First-principles data

compound  symmetry  theory  mass that the first step takes up from ice [%]
Ga2Si2O7  P21/c  r²SCAN  5.9
GaSiO3  P-31m  r²SCAN  12.4
calcium ferrite-type CaAl2O4  Pnma  r²SCAN  8.5
Sr2La2O5  Cmce  r²SCAN  6.8